* Pd-Pt compound PdPt₈ [I4/mmm, #139]: r2SCAN meta-GGA E_f -0.01 eV per atom